Computed values

1. (101)-oriented alpha-cristobalite SiO₂ with 4.9 Q3 Si-OH surface sites per nm², band of the Zr-O stretch of OH bonded to Zr (the lower in wavenumber of 2 such; 2 modes per cell) at the reacting site before the step Zr-O-H* + Hf(NMe2)4 → Zr-O-Hf(NMe2)3* + HNMe2 (earlier: ZrCl4 binds at O-H and loses Cl as HCl, then H2O replaces the grafted group's Cl with OH, releasing HCl (three times)), simulation cell of 1.6 nm²: GGA-PBEsol (remark: not checked against measurements; less sure, as it couples to atoms that were held; rough, from few k-points) in-plane IR intensity per cell (x + y) 520 km/mol